Calculated properties

Calculations on Ag4Zn8Al (Pmm2) with DFT (r2SCAN) yield a reflectance trough wavelength of 580 nm and a reflectivity at the bottom of the spectral dip of 66 %.
Calculations on Mg2Ni2Al3 (C2/m, #12) with DFT (r2SCAN) yield a reflectance trough wavelength of 670 nm and a reflectivity at the bottom of the spectral dip of 53 %.
Calculations on La8AsSe4S3 (R-3m, #166) with r²SCAN+rVV10 yield a reflectance trough wavelength of 560 nm and a reflectivity at the bottom of the spectral dip of 11 %.
With DFT (r2SCAN), we obtain for PtInTeO6 (P4_2nm, #102) a reflectance trough wavelength of 700 nm and a reflectivity at the bottom of the spectral dip of 14 %.
With DFT (r2SCAN), we obtain for LaPd4Bi (F-43m, #216) a reflectance trough wavelength of 570 nm and a reflectivity at the bottom of the spectral dip of 49 %.
With DFT (r2SCAN), we obtain for YTiTaIr2 (I-4m2) a reflectance trough wavelength of 400 nm and a reflectivity at the bottom of the spectral dip of 39 %.
With DFT (r2SCAN), we obtain for Mg3Pd4Sn (I4/mmm, #139) a reflectance trough wavelength of 460 nm and a reflectivity at the bottom of the spectral dip of 32 %.
With DFT (r2SCAN), we obtain for Ca3Zn2Ga9 (Immm, #71) a reflectance trough wavelength of 700 nm and a reflectivity at the bottom of the spectral dip of 59 %.
Calculations on Hf2Fe3Co (R-3m, #166) with DFT (r2SCAN) yield a reflectance trough wavelength of 420 nm and a reflectivity at the bottom of the spectral dip of 51 %.
Calculations on BaMg3In9 (C2/m, #12) with DFT (r2SCAN) yield a reflectance trough wavelength of 660 nm and a reflectivity at the bottom of the spectral dip of 77 %.
With r²SCAN+rVV10, we obtain for NbS3 (P2_1/m, #11) a reflectance trough wavelength of 450 nm and a reflectivity at the bottom of the spectral dip of 27 %.
With DFT (r2SCAN), we obtain for Sc2Pt4GaAl (Amm2, #38) a reflectance trough wavelength of 400 nm and a reflectivity at the bottom of the spectral dip of 40 %.